Computed values

| Crystal | System | Theory | Remark | Barrier height ΔE‡ above the adsorbed pre-reaction complex [eV] | Energy of the transition state with respect to the infinitely separated reactants [eV] | Reverse barrier height measured from the adsorbed product state [eV] | Overall energy barrier (largest increase from any state to a subsequent one, including desorption) [eV] |
|---|---|---|---|---|---|---|---|
| amorphous SiO2 with a surface F coverage of 4.1 nm⁻² | etch step (*O)2SiF2 + HF(g) + H2O(g) → (*O)SiF3 + *OH + H2O(g) (HF breaking the Si-O back bond, with H2O as the proton's relay), Si site with initial bond lengths Si-F 1.56, 1.58 Å and Si-O 1.60, 1.61 Å, breaking the 1.61 Å bond, 1.45 nm² cell | RPBE//r²SCAN+rVV10 | r2SCAN+rVV10 missed its lab check on barriers; one patch of a glass that a learned potential made; one site of one small amorphous model; the surface is metastable, as it has a lower form | 0.29 | 0.27 | 0.56 | 0.35 |